DFT results

## Ta on Mo's site beside O on S's site in free-standing monolayer 2H-MoS2
rev-vdW-DF2 results
remark: not checked against measurements
binding energy (positive if they attract) (between neutral defects): 0.35 eV

## iron atom replacing tungsten next to a missing sulfur atom in a free-standing 2H-WS$_{2}$ monolayer
r2SCAN+rVV10 results
remark: not checked against measurements
binding energy (positive if they attract) (between neutral defects): 1.29 eV